First-principles data

r²SCAN gives VMgCsO4 [P21/m, No. 11] a number of 5p electrons per cesium atom in filled states of 6.0, a centre of gravity of the occupied Cs 5p states with respect to the top of the valence band of -6.27 eV, a number of 3d electrons per vanadium atom in filled states of 3.0, a centre of gravity of the occupied V 3d states with respect to the top of the valence band of -2.72 eV, a number of 2p electrons per oxygen atom in filled states of 5.0 and a centre of gravity of the occupied O 2p states with respect to the top of the valence band of -1.68 eV. r²SCAN predicts that Ba2CaSbO6 [R-3] has a number of 2p electrons per oxygen atom in filled states of 5.2 and an EF-referenced center of mass of the occupied O 2p partial DOS of -1.57 eV. r2SCAN+rVV10 predicts that ZnAg2GeTe4 [I-42m, No. 121] has a number of 4p electrons per germanium atom in filled states of 2.4, a number of 5s electrons per tellurium atom in filled states of 1.8, an EF-referenced center of mass of the occupied Te 5s partial DOS of -11.61 eV, a number of 5p electrons per tellurium atom in filled states of 4.6 and an EF-referenced center of mass of the occupied Te 5p partial DOS of -3.00 eV. r2SCAN+rVV10 predicts that Bi6AuPd [R-3, No. 148] has a number of 4d electrons per palladium atom in filled states of 9.3, an EF-referenced center of mass of the occupied Pd 4d partial DOS of -3.37 eV, a number of 5d electrons per gold atom in filled states of 9.6, an EF-referenced center of mass of the occupied Au 5d partial DOS of -4.98 eV, a number of 6s electrons per bismuth atom in filled states of 1.9 and an EF-referenced center of mass of the occupied Bi 6s partial DOS of -10.89 eV. r²SCAN predicts that Rh9MnV2 [P4/mmm, No. 123] has a number of 3d electrons per vanadium atom in filled states of 3.7, an EF-referenced center of mass of the occupied V 3d partial DOS of -2.34 eV, a number of 3d electrons per manganese atom in filled states of 5.5, an EF-referenced center of mass of the occupied Mn 3d partial DOS of -2.84 eV, a number of 4d electrons per rhodium atom in filled states of 8.2 and an EF-referenced center of mass of the occupied Rh 4d partial DOS of -3.03 eV. r²SCAN gives Hg2Cs2F7 [P-1, No. 2] a number of 5p electrons per cesium atom in filled states of 6.0, a centre of gravity of the occupied Cs 5p states with respect to the top of the valence band of -5.61 eV, a number of 5d electrons per mercury atom in filled states of 9.7, a centre of gravity of the occupied Hg 5d states with respect to the top of the valence band of -4.74 eV, a number of 2p electrons per fluorine atom in filled states of 5.7 and a centre of gravity of the occupied F 2p states with respect to the top of the valence band of -2.44 eV. r2SCAN+U predicts that MnAgPO4 [P-1, No. 2] has a number of 2p electrons per oxygen atom in filled states of 5.1 and a centre of gravity of the occupied O 2p states with respect to the top of the valence band of -4.21 eV. r²SCAN predicts that Zn2Pd3Ca [P6/mmm, No. 191] has a number of 4d electrons per palladium atom in filled states of 9.6, an EF-referenced center of mass of the occupied Pd 4d partial DOS of -2.92 eV, a number of 3d electrons per zinc atom in filled states of 10 and an EF-referenced center of mass of the occupied Zn 3d partial DOS of -7.31 eV. r²SCAN gives Pb5HfTi4O15 [Cm] a number of 3d electrons per titanium atom in filled states of 2.0, a centre of gravity of the occupied Ti 3d states with respect to the top of the valence band of -3.59 eV, a number of 2p electrons per oxygen atom in filled states of 4.9 and a centre of gravity of the occupied O 2p states with respect to the top of the valence band of -2.80 eV. r2SCAN+rVV10 predicts that Pt5Ba12As [C2/m, No. 12] has a number of 4p electrons per arsenic atom in filled states of 5.0 and an EF-referenced center of mass of the occupied As 4p partial DOS of -1.95 eV. r²SCAN gives Al4ZnBa2Ge3 [P-4m2, No. 115] a number of 5p electrons per barium atom in filled states of 5.9, an EF-referenced center of mass of the occupied Ba 5p partial DOS of -14.04 eV, a number of 3d electrons per zinc atom in filled states of 10, an EF-referenced center of mass of the occupied Zn 3d partial DOS of -7.57 eV, a number of 3p electrons per aluminum atom in filled states of 2.3 and an EF-referenced center of mass of the occupied Al 3p partial DOS of -3.93 eV. r²SCAN predicts that BiPd4Sr2As3 [P-4m2, No. 115] has a number of 4s electrons per arsenic atom in filled states of 1.7, an EF-referenced center of mass of the occupied As 4s partial DOS of -11.25 eV, a number of 4p electrons per arsenic atom in filled states of 3.9 and an EF-referenced center of mass of the occupied As 4p partial DOS of -3.43 eV. r²SCAN predicts that Sn7Mn2La3 [Cmmm, No. 65] has a number of 5s electrons per tin atom in filled states of 1.4, an EF-referenced center of mass of the occupied Sn 5s partial DOS of -7.48 eV, a number of 5p electrons per tin atom in filled states of 2.7 and an EF-referenced center of mass of the occupied Sn 5p partial DOS of -2.70 eV. r2SCAN+U gives MnZnTl2F6 [Fm-3m, No. 225] a number of 6s electrons per thallium atom in filled states of 1.9, a centre of gravity of the occupied Tl 6s states with respect to the top of the valence band of -3.00 eV, a number of 6p electrons per thallium atom in filled states of 0.5, a centre of gravity of the occupied Tl 6p states with respect to the top of the valence band of -4.40 eV, a number of 3d electrons per zinc atom in filled states of 10 and a centre of gravity of the occupied Zn 3d states with respect to the top of the valence band of -4.69 eV. r²SCAN gives MgAg2Al [P4/mmm] a number of 4d electrons per silver atom in filled states of 9.8, an EF-referenced center of mass of the occupied Ag 4d partial DOS of -5.93 eV, a number of 3p electrons per aluminum atom in filled states of 2.9 and an EF-referenced center of mass of the occupied Al 3p partial DOS of -3.62 eV. r2SCAN+rVV10 predicts that HgCaSrP2 [Cmc21, No. 36] has a number of 5d electrons per mercury atom in filled states of 9.9, a centre of gravity of the occupied Hg 5d states with respect to the top of the valence band of -7.55 eV, a number of 3p electrons per phosphorus atom in filled states of 4.7 and a centre of gravity of the occupied P 3p states with respect to the top of the valence band of -2.06 eV. r²SCAN gives Ag2SO4 [I-42m, No. 121] a number of 4d electrons per silver atom in filled states of 9.9, a centre of gravity of the occupied Ag 4d states with respect to the top of the valence band of -2.32 eV, a number of 3p electrons per sulfur atom in filled states of 1.2, a centre of gravity of the occupied S 3p states with respect to the top of the valence band of -7.89 eV, a number of 2p electrons per oxygen atom in filled states of 4.9 and a centre of gravity of the occupied O 2p states with respect to the top of the valence band of -4.75 eV. r2SCAN+rVV10 predicts that RbTl2ZnCl5 [I4/mcm] has a number of 4p electrons per rubidium atom in filled states of 6.0, a centre of gravity of the occupied Rb 4p states with respect to the top of the valence band of -9.30 eV, a number of 6s electrons per thallium atom in filled states of 1.9, a centre of gravity of the occupied Tl 6s states with respect to the top of the valence band of -3.12 eV, a number of 6p electrons per thallium atom in filled states of 0.8 and a number of 3d electrons per zinc atom in filled states of 10. r²SCAN gives Ba2Ge5Si3O18 [P-6, No. 174] a number of 3p electrons per silicon atom in filled states of 0.9, a centre of gravity of the occupied Si 3p states with respect to the top of the valence band of -4.58 eV, a number of 2p electrons per oxygen atom in filled states of 5.1 and a centre of gravity of the occupied O 2p states with respect to the top of the valence band of -2.63 eV. r2SCAN+rVV10 predicts that AuAgBaSiTe4 [C2, No. 5] has a number of 4d electrons per silver atom in filled states of 9.9, a centre of gravity of the occupied Ag 4d states with respect to the top of the valence band of -4.46 eV, a number of 5p electrons per barium atom in filled states of 6.0, a centre of gravity of the occupied Ba 5p states with respect to the top of the valence band of -14.20 eV, a number of 5d electrons per gold atom in filled states of 9.7 and a centre of gravity of the occupied Au 5d states with respect to the top of the valence band of -4.17 eV. r²SCAN predicts that VHf4N4 [I4/m, No. 87] has a number of 5d electrons per hafnium atom in filled states of 2.5, an EF-referenced center of mass of the occupied Hf 5d partial DOS of -4.15 eV, a number of 3d electrons per vanadium atom in filled states of 3.7, an EF-referenced center of mass of the occupied V 3d partial DOS of -1.86 eV, a number of 2p electrons per nitrogen atom in filled states of 4.1 and an EF-referenced center of mass of the occupied N 2p partial DOS of -5.79 eV. r2SCAN+rVV10 predicts that C8H16CuIN2 [C2221, No. 20] has a number of 2p electrons per carbon atom in filled states of 2.8, a centre of gravity of the occupied C 2p states with respect to the top of the valence band of -6.35 eV, a number of 5p electrons per iodine atom in filled states of 5.5 and a centre of gravity of the occupied I 5p states with respect to the top of the valence band of -2.71 eV. r2SCAN+rVV10 predicts that C6H4Cl3CsN2O3 [P21/m, No. 11] has a number of 2p electrons per nitrogen atom in filled states of 3.8, a centre of gravity of the occupied N 2p states with respect to the top of the valence band of -5.06 eV, a number of 1s electrons per hydrogen atom in filled states of 0.4, a centre of gravity of the occupied H 1s states with respect to the top of the valence band of -7.64 eV, a number of 3p electrons per chlorine atom in filled states of 5.0 and a centre of gravity of the occupied Cl 3p states with respect to the top of the valence band of -3.77 eV. r2SCAN+rVV10 predicts that C16H28Cl6MnN4 [P-1, No. 2] has a number of 2p electrons per carbon atom in filled states of 2.8, a centre of gravity of the occupied C 2p states with respect to the top of the valence band of -5.63 eV, a number of 3p electrons per chlorine atom in filled states of 5.7 and a centre of gravity of the occupied Cl 3p states with respect to the top of the valence band of -2.34 eV. r2SCAN+rVV10 gives C10H11NO4 [P-1, No. 2] a number of 2p electrons per nitrogen atom in filled states of 1.9 and a centre of gravity of the occupied N 2p states with respect to the top of the valence band of -7.20 eV. r²SCAN predicts that scheelite-type LaAsO4 has a number of 4p electrons per arsenic atom in filled states of 1.2, a centre of gravity of the occupied As 4p states with respect to the top of the valence band of -4.35 eV, a number of 2p electrons per oxygen atom in filled states of 4.9 and a centre of gravity of the occupied O 2p states with respect to the top of the valence band of -1.95 eV. r²SCAN predicts that Sc2Pt2In [Immm] has a number of 5p electrons per indium atom in filled states of 2.6 and an EF-referenced center of mass of the occupied In 5p partial DOS of -3.13 eV. r²SCAN gives LaCoAl4 [Pmma] a number of 3p electrons per aluminum atom in filled states of 2.1 and an EF-referenced center of mass of the occupied Al 3p partial DOS of -3.62 eV. r²SCAN gives AlNi4Si3 [R3, No. 146] a number of 3d electrons per nickel atom in filled states of 8.9, an EF-referenced center of mass of the occupied Ni 3d partial DOS of -3.21 eV, a number of 3p electrons per aluminum atom in filled states of 2.4, an EF-referenced center of mass of the occupied Al 3p partial DOS of -5.73 eV, a number of 3p electrons per silicon atom in filled states of 3.0 and an EF-referenced center of mass of the occupied Si 3p partial DOS of -5.71 eV. r2SCAN+rVV10 gives Ag2CeK2Se4 [C2/m, No. 12] a number of 3p electrons per potassium atom in filled states of 6.0, a centre of gravity of the occupied K 3p states with respect to the top of the valence band of -13.87 eV, a number of 4d electrons per silver atom in filled states of 9.8, a centre of gravity of the occupied Ag 4d states with respect to the top of the valence band of -3.87 eV, a number of 5d electrons per cerium atom in filled states of 2.2 and a number of 4f electrons per cerium atom in filled states of 1.1. r2SCAN+rVV10 predicts that C7H6F2 [P21/c, No. 14] has a number of 2p electrons per carbon atom in filled states of 2.8, a centre of gravity of the occupied C 2p states with respect to the top of the valence band of -4.04 eV, a number of 1s electrons per hydrogen atom in filled states of 0.7, a centre of gravity of the occupied H 1s states with respect to the top of the valence band of -4.96 eV, a number of 2p electrons per fluorine atom in filled states of 5.3 and a centre of gravity of the occupied F 2p states with respect to the top of the valence band of -4.78 eV. r2SCAN+U predicts that MnTeO4 [P2/c, No. 13] has a number of 3d electrons per manganese atom in filled states of 5.1, a centre of gravity of the occupied Mn 3d states with respect to the top of the valence band of -2.55 eV, a number of 5s electrons per tellurium atom in filled states of 0.7, a centre of gravity of the occupied Te 5s states with respect to the top of the valence band of -11.36 eV, a number of 5p electrons per tellurium atom in filled states of 1.3 and a centre of gravity of the occupied Te 5p states with respect to the top of the valence band of -7.15 eV.